Calculated properties

Task: estimate the HSE06 result for RbNa2BN2 (Immm).
Answer: calculated energy gap 2.1 eV

Task: estimate the r²SCAN+rVV10 result for BrPb$_2$S$_2$Tl (C2/m).
Answer: calculated energy gap 1.5 eV

Task: estimate the r²SCAN+rVV10 result for ZnSc2S4 (Fd-3m).
Answer: calculated energy gap 0.9 eV
Experiment gives ZnSc2S4 (Fd-3m) an optical gap of 2.1 eV (spinel, optical absorption).

Q: What does phonons alone in r²SCAN, at 300 K give for B$_2$H$_8$K$_7$Rb$_2$ (I-4m2)?
A: The mean free path of conduction electrons at 300 K with the r2SCAN meta-GGA is 36.2 nm.

Q: What does r²SCAN+rVV10 give for PTa$_4$Te$_4$ (P4/mcc)?
A: The main component V$_{zz}$ of the tantalum EFG tensor is 23.25 10²¹ V/m², the asymmetry parameter of the electric field gradient at the tantalum site is 0.23, the frequency of the uppermost line in the ¹⁸¹Ta NQR spectrum is 379.9 MHz and the ¹⁸¹Ta quadrupole coupling constant is 1782.2 MHz.

Q: What does r2SCAN give for N$_2$NbYb (R-3m)?
A: The volume is 12 Å³ per atom.

Task: estimate the r²SCAN with spin-orbit coupling result for SnSbTe (P-3m1).
Answer: energy gap at the r²SCAN level with spin–orbit interaction 0.00 eV and non-trivial energy gap calculated with r2SCAN 0.00 eV

Task: estimate the r²SCAN+rVV10 result for AuNaTe$_2$ (C2/m).
Answer: ΔE$_f$ -0.5 eV atom⁻¹

Task: estimate the PBEsol result for Ca$_3$Ga$_7$Zn$_4$ (Immm).
Answer: average linear CTE at 300 K from full quasi-harmonic PBEsol calculations 25.4 ppm/K, PBEsol percentage of the other modes' thermal expansion cancelled at 300 K by phonons that stiffen on expansion 0.0 % and PBEsol thermal expansion mismatch with 21 × 10⁻⁶/K (average linear coefficient at 300 K) 1.2 ppm/K

Q: What does PBEsol, Reuss's bound at 300 K give for FLi (Fm-3m)?
A: The PBEsol Reuss bulk modulus K$_R$ at 300 K is 61 GPa.
Experimentally, FLi (Fm-3m) has a bulk modulus of 67.1 GPa.

Task: estimate the r²SCAN+rVV10 result for Hf2In2CCl2 (R-3m).
Answer: spin polarization of the current (negative for minority spin) 0.0 %, rms Fermi velocity 8.22 10⁵ m/s, resistivity–MFP product 16.7 10⁻¹⁶ Ω m², product of bulk resistivity and mean free path along the most favourable axis 11.3 10⁻¹⁶ Ω m² and maximum directional plasma frequency ω$_p$,max 6.68 eV

Task: estimate the r2SCAN result for F$_6$KMg$_2$Na (R3).
Answer: volume 12 Å³ per atom

Task: estimate the r²SCANh result for CuCrSe2 (R3m).
Answer: r2SCANh band gap 0.90 eV and difference between the direct and fundamental band gaps (r2SCANh) 0.64 eV

Task: estimate the PBEsol result for Al$_2$Ge$_2$Sr$_3$ (Immm).
Answer: product λ⟨ω²⟩ of EPC constant and mean square phonon frequency 83 meV² and logarithmic average phonon frequency ω$_{log}$ 15.3 meV

Q: What does HSE06 give for Na2TiWO6 (P31c) (remark: without LO-TO splitting)?
A: The ω$_{max}$(Γ) is 839 cm⁻¹.

Q: What does PBEsol, of the electrons alone give for brannerite-type O$_6$V$_2$Zn?
A: The RI is 2.456 and the refractive index anisotropy (Δn) is 0.307.